With vdW-DF-cx, we obtain for AgBiSBr2 [Cmcm] a computed widest gap in the density of states around E_F of 0.441 eV and a computed energy gap between occupied and unoccupied states of 0.441 eV.
With B1WC, we obtain for tetragonal AlNaSe2 [#122] a computed widest gap in the density of states around E_F of 3.689 eV and a computed energy gap between occupied and unoccupied states of 3.689 eV.